Q: What does HSE06 + spin-orbit coupling give for the interface of CdTe with HgCdTe (Hg content 25%) on Hg0.125Cd0.875Te(110)?
A: The conduction-band offset (second layer minus the first layer) is -0.329 eV, the valence-band offset (first layer minus the second layer) is -0.131 eV, the calculated energy gap of the first layer is 1.27 eV and the calculated energy gap of the second layer is 0.806 eV.

Q: What does HSE06 + spin-orbit coupling give for the interface of ZnTe with MgSeTe (Te content 56.25%) on GaSb(001)?
A: The conduction-band offset (second layer minus the first layer) is -0.0594 eV, the valence-band offset (first layer minus the second layer) is 0.915 eV, the calculated energy gap of the first layer is 1.96 eV and the calculated energy gap of the second layer is 2.81 eV.

Q: What does HSE06 + spin-orbit coupling give for the interface of InAlN (In content 18.75%) with AlGaN (Al content 25%) on GaN(0001)?
A: The conduction-band offset (second layer minus the first layer) is -0.0352 eV and the calculated energy gap of the second layer is 3.68 eV.

Q: What does HSE06 + spin-orbit coupling give for the interface of AlGaAs (Al content 12.5%) with AlGaAs (Al content 18.75%) on GaAs(001)?
A: The conduction-band offset (second layer minus the first layer) is 0.0579 eV, the valence-band offset (first layer minus the second layer) is 0.0370 eV, the calculated energy gap of the first layer is 1.44 eV and the calculated energy gap of the second layer is 1.53 eV.

Task: estimate the HSE06 + spin-orbit coupling result for the interface of ZnSTe (Te content 62.5%) with Hg0.375Mg0.625S0.8125Te0.1875 on InP(001).
Answer: conduction-band offset (second layer minus the first layer) -0.771 eV, valence-band offset (first layer minus the second layer) 0.749 eV, calculated energy gap of the first layer 1.85 eV and calculated energy gap of the second layer 1.83 eV

Q: What does HSE06 + spin-orbit coupling give for Al0.8125Ga0.1875Sb/In0.125Al0.5625Ga0.3125As0.125Sb0.875 on InAs0.9375Sb0.0625(001)?
A: The conduction-band offset (second layer minus the first layer) is -0.0670 eV, the valence-band offset (first layer minus the second layer) is -0.0753 eV, the calculated energy gap of the first layer is 1.38 eV and the calculated energy gap of the second layer is 1.24 eV.

Task: estimate the HSE06 + spin-orbit coupling result for the interface of AlAsP (P content 75%) with AlP on AlP(001).
Answer: conduction-band offset (second layer minus the first layer) -0.0135 eV, valence-band offset (first layer minus the second layer) 0.235 eV, calculated energy gap of the first layer 2.03 eV and calculated energy gap of the second layer 2.25 eV

Task: estimate the HSE06 + spin-orbit coupling result for the interface of In0.0625Al0.4375Ga0.5N with InGaN (In content 6.25%) on GaN(0001).
Answer: conduction-band offset (second layer minus the first layer) -0.490 eV, calculated energy gap of the first layer 3.83 eV and calculated energy gap of the second layer 2.96 eV

Q: What does HSE06 + spin-orbit coupling give for the interface of InGaAs (In content 6.25%) with Al0.9375Ga0.0625As0.9375Sb0.0625 on GaAs(110)?
A: The conduction-band offset (second layer minus the first layer) is 0.152 eV, the valence-band offset (first layer minus the second layer) is 0.414 eV, the calculated energy gap of the first layer is 1.20 eV and the calculated energy gap of the second layer is 1.77 eV.

Q: What does HSE06 + spin-orbit coupling give for the interface of AlPSb (Sb content 43.75%) with MgSTe (Te content 37.5%) on InP(110) (remark: this method failed a lab check: barrier for electrons)?
A: The conduction-band offset (second layer minus the first layer) is 0.268 eV.

Q: What does HSE06 + spin-orbit coupling give for the interface of In0.5625Ga0.4375As0.8125P0.1875 with GaAsP (P content 18.75%) on GaAs(001)?
A: The conduction-band offset (second layer minus the first layer) is 0.403 eV, the valence-band offset (first layer minus the second layer) is 0.168 eV, the calculated energy gap of the first layer is 0.889 eV and the calculated energy gap of the second layer is 1.46 eV.

Q: What does HSE06 + spin-orbit coupling give for the interface of GaAs with In0.1875Al0.1875Ga0.625As on GaAs(001)?
A: The conduction-band offset (second layer minus the first layer) is 0.00523 eV, the valence-band offset (first layer minus the second layer) is 0.0264 eV, the calculated energy gap of the first layer is 1.30 eV and the calculated energy gap of the second layer is 1.34 eV.